Calculated properties

Formula  Method  Remark  Valence band offset (hole barrier) [eV]
4H-SiC covered by amorphous La<sub>0.5</sub>Ta<sub>0.5</sub>O<sub>1.71</sub>N<sub>0.19</sub>  r2SCAN with hybrid band edges  a learned potential made the glass  1.50
4H-SiC covered by amorphous Y<sub>0.6</sub>B<sub>0.4</sub>O<sub>1.5</sub>  r2SCAN with hybrid band edges  a learned potential made the glass  2.40